## monoclinic GeI2Br2 (#15), (102) slab
r²SCAN+rVV10 results
surface energy σ: 0.11 J m-2

## cubic Co3SnB (#221), (111) slab
DFT (r2SCAN) results
surface energy σ: 1.85 J m-2